Q: What does hybrid DFT (HSE06) give for Ga2Al2B3As7 (space group I-4m2)?
A: The calculated min. direct gap is 1.349 eV.

Task: estimate the r2SCAN+SOC result for Mg6Pd2Zn (space group P-3m1, trigonal).
Answer: V/N 18 Å^3/atom